Simulation summary

B4 zinc oxide, Ag_Zn, charge state -1, free-carrier scattering neglected, defect concentration 1 × 10²⁰ cm⁻³ by HSE06 (partly with r2SCAN force constants) + T-matrix and Boltzmann transport (remark: the same calculation in r2SCAN missed its lab check on dopants that give free carriers; the longest shear waves are probably too slow) => mean phonon-defect scattering rate from the mass change alone (0.5 THz) 0.0047 ns⁻¹, mean phonon-defect scattering rate from the mass change alone (1 THz) 0.078 ns⁻¹